Computed values

| compound | symmetry | case | theory | result |
|---|---|---|---|---|
| ferroelectric orthorhombic HfO2 | - | -2% biaxial strain parallel to (001) | SevenNet-0 (machine-learned potential) | energy relative to the unstrained cell 12.51 meV/atom; mean in-plane stress, positive in tension -9.050 GPa |
| ordered Sn0.5Si1.5GeC | P3m1 | +1% biaxial strain parallel to (0001) | GFN1-xTB (tight binding) | volume 17.7 Å³ per atom |
| TiW | Cmmm | - | PBE | lowest optical phonon at the zone centre (negative if imaginary) 148.2 cm⁻¹ |
| Cr2BiYO6 | R3 | - | r²SCAN | magnetic moment 0.60 μB per atom |